With DFT (r2SCAN), we obtain for Ca₂ZnNAs (P2₁/m, No. 11) a mean first-shell distance at the Ca site of 2.485 Å.
With DFT (r2SCAN), we obtain for Ca₂OBrI (C2/m, No. 12) a mean first-shell distance at the Ca site of 2.247 Å.
Calculations on Ca₃PBrI₂ (Pm, No. 6) with DFT (r2SCAN) yield a mean first-shell distance at the Ca site of 2.936 Å.